| Compound | Space group | Functional | Remark | Result |
|---|---|---|---|---|
| rhombohedral Al2SeS | R3m | DFT (PBEsol) | - | single-crystal elastic constant C44 8.60 GPa; Poisson's ratio (Voigt–Reuss–Hill average) 0.228; longitudinal wave velocity of the polycrystalline aggregate 3.926 km/s; polycrystalline shear wave velocity 2.331 km/s; Debye temperature ΘD from the average sound velocity 287.1 K |
| rhombohedral Zr2VCr | R-3m | MACE-MPA-0 (machine-learned potential) | - | single-crystal elastic constant C44 38.87 GPa; maximum zone-centre phonon frequency ω_max of the modelled cell 169.5 cm⁻¹; Poisson's ratio (Voigt–Reuss–Hill average) 0.351; longitudinal wave velocity of the polycrystalline aggregate 4.474 km/s; polycrystalline shear wave velocity 2.144 km/s; Debye temperature ΘD from the average sound velocity 274.0 K |
| rhombohedral Ba4N2ClI | R-3m | PET-OMat-S (machine-learned potential) | - | single-crystal elastic constant C44 18.57 GPa; Poisson's ratio (Voigt–Reuss–Hill average) 0.287; longitudinal wave velocity of the polycrystalline aggregate 3.495 km/s; polycrystalline shear wave velocity 1.911 km/s; Debye temperature ΘD from the average sound velocity 202.6 K |
| cubic HfRuCoZn | F-43m | HSEsol | - | single-crystal elastic constant C44 83.56 GPa; Poisson's ratio (Voigt–Reuss–Hill average) 0.330; longitudinal wave velocity of the polycrystalline aggregate 4.998 km/s; polycrystalline shear wave velocity 2.516 km/s; Debye temperature ΘD from the average sound velocity 349.1 K |
| trigonal Mn2Co | P-3m1 | r2SCAN meta-GGA | doubtful | single-crystal elastic constant C44 69.30 GPa; Poisson's ratio (Voigt–Reuss–Hill average) 0.250; longitudinal wave velocity of the polycrystalline aggregate 5.183 km/s; polycrystalline shear wave velocity 2.992 km/s; Debye temperature ΘD from the average sound velocity 423.3 K |
| trigonal HfCr2SiC4 | P3m1 | DFT (PBEsol) | - | single-crystal elastic constant C44 19.07 GPa; Poisson's ratio (Voigt–Reuss–Hill average) 0.403; longitudinal wave velocity of the polycrystalline aggregate 6.226 km/s; polycrystalline shear wave velocity 2.509 km/s; Debye temperature ΘD from the average sound velocity 376.8 K |
| BaCaLa2Au | P4/mmm | PET-OMAD-S (machine-learned potential) | - | single-crystal elastic constant C44 8.79 GPa; Poisson's ratio (Voigt–Reuss–Hill average) 0.280; longitudinal wave velocity of the polycrystalline aggregate 3.409 km/s; polycrystalline shear wave velocity 1.886 km/s; Debye temperature ΘD from the average sound velocity 182.2 K |
| BeZnGe2Bi4 | I-4 | PET-OMat-S (machine-learned potential) | - | single-crystal elastic constant C44 26.15 GPa; Poisson's ratio (Voigt–Reuss–Hill average) 0.292; longitudinal wave velocity of the polycrystalline aggregate 3.081 km/s; polycrystalline shear wave velocity 1.671 km/s; Debye temperature ΘD from the average sound velocity 176.5 K |
| hexagonal Ti2PtPdIn2 | P-6m2 | MACE-MPA-0 (machine-learned potential) | - | single-crystal elastic constant C44 16.20 GPa; Poisson's ratio (Voigt–Reuss–Hill average) 0.390; longitudinal wave velocity of the polycrystalline aggregate 3.966 km/s; polycrystalline shear wave velocity 1.687 km/s; Debye temperature ΘD from the average sound velocity 218.8 K |
| hexagonal manganese carbodiimide | P-6m2 | DFT (PBEsol) | - | single-crystal elastic constant C44 13.47 GPa; maximum zone-centre phonon frequency ω_max of the modelled cell 2175 cm⁻¹; highest spin moment of any atom 4.144 μB; Poisson's ratio (Voigt–Reuss–Hill average) 0.354; longitudinal wave velocity of the polycrystalline aggregate 6.293 km/s; polycrystalline shear wave velocity 2.990 km/s |
| tetragonal LaRh2GaGe | I4mm | PET-OMAD-S (machine-learned potential) | - | single-crystal elastic constant C44 54.65 GPa; Poisson's ratio (Voigt–Reuss–Hill average) 0.312; longitudinal wave velocity of the polycrystalline aggregate 4.447 km/s; polycrystalline shear wave velocity 2.322 km/s; Debye temperature ΘD from the average sound velocity 293.8 K |
| tetragonal CdTl2SiSe4 | I-42m | PET-OMat-S (machine-learned potential) | - | single-crystal elastic constant C44 4.02 GPa; Poisson's ratio (Voigt–Reuss–Hill average) 0.355; longitudinal wave velocity of the polycrystalline aggregate 2.318 km/s; polycrystalline shear wave velocity 1.098 km/s; Debye temperature ΘD from the average sound velocity 120.4 K |
| tetragonal HfNbTi2N4 | I4/mmm | PET-OMAD-S (machine-learned potential) | - | single-crystal elastic constant C44 93.82 GPa; Poisson's ratio (Voigt–Reuss–Hill average) 0.284; longitudinal wave velocity of the polycrystalline aggregate 7.323 km/s; polycrystalline shear wave velocity 4.022 km/s; Debye temperature ΘD from the average sound velocity 615.2 K |
| trigonal Zn3Cd3Se2Te4 | P3m1 | PET-MAD-S 1.6 (machine-learned potential) | - | single-crystal elastic constant C44 14.75 GPa; Poisson's ratio (Voigt–Reuss–Hill average) 0.322; longitudinal wave velocity of the polycrystalline aggregate 3.474 km/s; polycrystalline shear wave velocity 1.782 km/s; Debye temperature ΘD from the average sound velocity 191.7 K |
| tetragonal YHfCu2 | P4/mmm | SevenNet-0 (machine-learned potential) | - | single-crystal elastic constant C44 33.67 GPa; Poisson's ratio (Voigt–Reuss–Hill average) 0.367; longitudinal wave velocity of the polycrystalline aggregate 3.858 km/s; polycrystalline shear wave velocity 1.768 km/s; Debye temperature ΘD from the average sound velocity 223.1 K |
| tetragonal Y2ZrC3 | I4/mmm | MACE-MPA-0 (machine-learned potential) | - | single-crystal elastic constant C44 80.19 GPa; Poisson's ratio (Voigt–Reuss–Hill average) 0.260; longitudinal wave velocity of the polycrystalline aggregate 6.572 km/s; polycrystalline shear wave velocity 3.743 km/s; Debye temperature ΘD from the average sound velocity 498.3 K |